First-principles data

[SevenNet-l3i5 (machine-learned potential)] LaRhPtSi₂ (P4/nmm, tetragonal): atomic volume = 18.0 Å³ per atom
[DFT (r2SCAN)] Co₂PdNi₄ (I4mm, tetragonal): calculated band gap = 0.00 eV
[hybrid DFT (HSE06)] SrCaN4 (C2): electronic DOS in a window of about ±0.2 eV centered on the Fermi energy = 0.389 states/eV per atom
[DFT (r2SCAN)] Pb2LaNbO6 (C2/m): directional harmonic mean hole mass ⟨1/mh*⟩⁻¹ = 0.879 m_e
[SCAN] Os₂Co₃Ge (P-3m1, trigonal), constrained to the Fe₂Co₃Ge lattice: electronic DOS in a window of about ±0.2 eV centered on the Fermi energy = 0.781 states/eV per atom, spin polarisation of the electronic states near the Fermi level = -36.98 %, largest on-site spin moment = 1.419 μ_B
[DFT (r2SCAN)] Ba5ZnCd5 (Amm2): calculated band gap = 0.00 eV
[r2SCAN+rVV10] Hf₄Te₃SeH₄I₄ (R3m, rhombohedral): ΔEf = -1.02 eV atom⁻¹
[optB86b-vdW] Mg₆Ni₂Ag (P-3m1, trigonal): electronic DOS in a window of about ±0.2 eV centered on the Fermi energy = 0.458 states/eV per atom
[DFT (r2SCAN)] Zr₄Ni₄Si₃Ge (Pm, monoclinic): calculated band gap = 0.00 eV
[PBEsol+SOC] Fe2Ru9Cu (P4/mmm): total magnetic moment per atom = 0.07 μB per atom
[DFT (r2SCAN)] VGaF₃ (Pm-3m, cubic), -2% equibiaxial strain in (001): total magnetic moment per atom = 0.00 μB per atom
[vdW-DF-cx] Co₂FeAl₄ (I4mm, tetragonal): total magnetic moment per atom = 0.41 μB per atom